{"compound": "AlBP2", "space_group": "P3m1", "system": "5 GPa", "method": "LC-ωPBE", "cell volume per atom [Å³ per atom]": 14.9}